DFT results

compound	space group	system	functional	remark	result
SiBi4Te7	P-3m1	-1.5% biaxial strain in the (0001) plane	HSE06	-	calculated band gap 1.02 eV
NbMoCo8Al2	P3m1	-	LDA	doubtful: it includes the strain energy of another functional's geometry	ΔE_f -0.23 eV atom⁻¹
RuRhNiAg	No. 35	-	r2SCAN	-	mean atomic volume 14.0 Å³/atom
Ge2TiSe2Te2	C2/m	-	LDA	doubtful: the cell's symmetry or starting geometry may have kept it from a lower structure	DOS near E_F (about ±0.2 eV) 0.316 states/eV per atom
Ir3CuAl4	No. 139	I4/mmm configuration, 42% heteroatomic pairs	r²SCAN+SOC	doubtful: it includes the strain energy of another functional's geometry	ΔE_f -0.82 eV atom⁻¹
Cu8Al	No. 139	-	PBEsol	-	DOS near E_F (about ±0.2 eV) 0.328 states/eV per atom; Hill-averaged shear modulus G_H 56.40 GPa; aggregate Young's modulus Y (VRH) 151.5 GPa; c11 264.7 GPa; c12 78.89 GPa; c13 141.0 GPa
C34H54Te2	No. 2	-	HSE06+D3	-	conduction-band effective mass 3.97 m0
BaRh3Zn2	No. 191	-	PBEsol	-	ΔE_f -0.27 eV atom⁻¹